Computed values

Within r²SCAN, TiN (Fm3̄m, #225) (in tension along [100], other stresses relaxed) is found to have an interatomic distance of the most elongated Ti-N neighbor pair at 0% strain in tension of 2.116 angstrom, an interatomic distance of the most elongated Ti-N neighbor pair at 1% strain in tension of 2.137 angstrom, an interatomic distance of the most elongated Ti-N neighbor pair at 2.5% strain in tension of 2.169 angstrom, an interatomic distance of the most elongated Ti-N neighbor pair at 5% strain in tension of 2.222 angstrom and an interatomic distance of the most elongated Ti-N neighbor pair at 7.5% strain in tension of 2.274 angstrom.